DFT results

Y₃ScAl₈ [P3m1] was studied in r2SCAN meta-GGA, where its electron occupation of the 4d subshell per yttrium atom equals 2.2, its mean energy of the filled yttrium 4d states measured from the Fermi level equals -1.85 eV, its electron occupation of the 3d subshell per scandium atom equals 1.8, its mean energy of the filled scandium 3d states measured from the Fermi level equals -1.30 eV, its electron occupation of the 3p subshell per aluminum atom equals 2.3 and its mean energy of the filled aluminum 3p states measured from the Fermi level equals -3.13 eV.
Within r2SCAN meta-GGA, the 119Sn Mössbauer spectrum of Ba₂Pt₄CuSn₃ [P-4m2] is found to have an average isomer shift relative to CaSnO₃ or SnO₂ of 1.79 mm/s.
La₂Pd₆P₃ [P-62m] was studied in r2SCAN meta-GGA, where its electric field gradient Vzz at La equals 3.01 ×10²¹ V/m², its EFG asymmetry parameter η at the La site equals 0.00, its La quadrupolar coupling constant CQ (absolute value) equals 15.0 MHz, its highest La NQR frequency equals 3.21 MHz, its electric field gradient Vzz at P equals 0.93 ×10²¹ V/m² and its EFG asymmetry parameter η at the P site equals 0.32.
Within r2SCAN meta-GGA, Zr4ZnAl [I422] is found to have an imaginary dielectric function ε2 (interband only) at 3 eV of 12 and an imaginary dielectric function ε2 (interband only) at 5 eV of 7.7.